First-principles data

* Mo substituting for Si at the coincidence interface of tetragonal MoSi2(110) with Ti(0001), most stable site, one antisite atom per 0.71 nm², matched at 4:9 surface cells, rotated by 0.1°, Ti strained by 2.8% and 2.5%: r2SCAN (remark: an idealized interface, with no sites tried inside the Ti; a lower, rearranged form isn't counted) minimum Mo-Si separation at the Mo antisite 2.58 Å, nearest-neighbor Mo-Mo separation around the Mo antisite 2.60 Å, minimum Mo-Ti separation at the Mo antisite 2.62 Å, Hirshfeld spin moment of the Mo antisite atom 0.00 Bohr magnetons, Voronoi atomic volume of the antisite Mo atom 14.6 Å3